Simulation summary

Ir$_9$Co$_2$Rh (P4/mmm)
functional: MACE-MPA-0 (machine-learned potential)
energy of formation: 0.0 eV per atom

cesium tetrathioarsenate (I$\bar{4}$3m)
functional: MN12-SX
mean electron mass: 0.43 electron masses

Mg3La3RuPd2 (P-62m)
functional: HISS+SOC
density of states within about 0.2 eV of the Fermi level: 0.557 states/eV per atom

AlSc$_3$N$_4$ (P2/m)
functional: DFT-LDA
remark: doubtful: it includes the strain energy of another functional's geometry
energy of formation: -2.0 eV per atom

HfTe2 (P63mc), -1.6% biaxial strain in the (0001) plane
functional: HSE06+D3(BJ)
calculated band gap: 0.0 eV

SnAuYS$_3$ (Cmcm)
functional: DFT (PBEsol)
energy of formation: -1.0 eV per atom

Fe3GaN (Cmcm), +1% biaxial strain in the (001) plane
functional: PET-OMat-S (machine-learned potential)
volume: 11 Å³ per atom

Ag$_2$CaSi$_2$ (I4/mmm), biaxially strained by -1.2% in the (100) plane
functional: SevenNet-0 (machine-learned potential)
volume: 19 Å³ per atom

P$_8$S$_9$ (R$\bar{3}$m)
functional: r²SCAN+D3(BJ)
calculated smallest direct gap: 0.331 eV

Al$_5$CoRh$_4$ (P4/mmm)
functional: SevenNet-0 (machine-learned potential)
shear modulus (Hill average): 47.06 GPa
Young's modulus (Hill average): 130.3 GPa
elastic constant C11: 234.4 GPa
elastic constant C12: 165.9 GPa
elastic constant C13: 167.0 GPa
elastic constant C33: 222.5 GPa

Al$_3$Ga$_5$Se$_5$S$_3$ (P3m1)
functional: SevenNet-l3i5+D3(BJ) (machine-learned potential)
lowest optical phonon at the zone centre (negative if imaginary): 10.08 cm⁻¹

AlZn$_2$Cu$_5$ (I4/mmm)
functional: HSE06 hybrid DFT
lowest optical phonon at the zone centre (negative if imaginary): 125.1 cm⁻¹